1. ferroelectric lithium niobate in #161, Cu_Nb center: HSE06 (remark: further charges may be stable) zero-phonon line (ZPL) for electron capture at q = -2 2.99 eV, d_FC (electron capture, initial charge state -2) 0.95 eV, mean phonon energy E_ph for capture of an electron by the -2 charge state 81 meV, lower bound on the Huang–Rhys factor S for electron capture in charge state -2 11.7, configuration-coordinate crossing-point barrier for electron capture by the -2 charge state 1.09 eV, vertical emission energy for radiative electron capture by the -2 state 2.04 eV
2. VCa2O4Cl in #57, N_O center, site 8e at 0.46 0.23 0.62: r²SCAN with HSE06 band edges zero-phonon line (ZPL) for electron capture at q = 0 3.05 eV, d_FC (electron capture, initial charge state 0) 1.17 eV, mean phonon energy E_ph for capture of an electron by the 0 charge state 70 meV, lower bound on the Huang–Rhys factor S for electron capture in charge state 0 16.8, configuration-coordinate crossing-point barrier for electron capture by the 0 charge state 0.76 eV, vertical emission energy for radiative electron capture by the 0 state 1.88 eV
3. brannerite-type magnesium metavanadate, Vac_O center, site 4i at 0.35 0 0.89: r²SCAN with HSE06 band edges (remark: further charges may be stable) E_ZPL (hole capture, initial charge +1) 2.44 eV, lattice relaxation energy for hole capture by the +1 charge state 0.59 eV, average phonon energy for hole capture in charge state +1 93 meV, HR factor S, lower limit (h⁺ capture, charge state +1) 6.3, classical energy barrier for hole capture by multiphonon emission at charge +1 1.45 eV, peak emission energy E_em for hole capture at charge +1 (if radiative) 1.85 eV
4. ordered AlSb0.5As0.5 in #115, As_Al center: HSE06 E_ZPL (hole capture, initial charge 0) 0.75 eV, lattice relaxation energy for hole capture by the 0 charge state 0.16 eV, average phonon energy for hole capture in charge state 0 30 meV, HR factor S, lower limit (h⁺ capture, charge state 0) 5.2, classical energy barrier for hole capture by multiphonon emission at charge 0 0.57 eV, peak emission energy E_em for hole capture at charge 0 (if radiative) 0.60 eV
5. cubic Y2O3 in Ia-3, interstitial O: r²SCAN with HSE06 band edges zero-phonon line (ZPL) for electron capture at q = 0 3.58 eV, d_FC (electron capture, initial charge state 0) 3.77 eV
6. antimony thiophosphate in #2, V_S center, site 2i at 0.2 0.87 0.75: r²SCAN+rVV10 with HSE06 band edges (remark: further charges may be stable) zero-phonon line (ZPL) for electron capture at q = +2 1.73 eV, d_FC (electron capture, initial charge state +2) 0.87 eV, mean phonon energy E_ph for capture of an electron by the +2 charge state 18 meV, lower bound on the Huang–Rhys factor S for electron capture in charge state +2 49.7, configuration-coordinate crossing-point barrier for electron capture by the +2 charge state 0.21 eV, vertical emission energy for radiative electron capture by the +2 state 0.86 eV
7. chalcopyrite copper indium telluride, In_i center: r²SCAN+rVV10 with HSE06 band edges E_ZPL (hole capture, initial charge +1) 0.52 eV, lattice relaxation energy for hole capture by the +1 charge state 0.53 eV
8. BeZnSi2N4 in #82, V_N center: r²SCAN with HSE06 band edges (remark: further charges may be stable) E_ZPL (hole capture, initial charge 0) 3.75 eV, lattice relaxation energy for hole capture by the 0 charge state 0.70 eV, average phonon energy for hole capture in charge state 0 76 meV, HR factor S, lower limit (h⁺ capture, charge state 0) 9.2, classical energy barrier for hole capture by multiphonon emission at charge 0 3.28 eV, peak emission energy E_em for hole capture at charge 0 (if radiative) 3.04 eV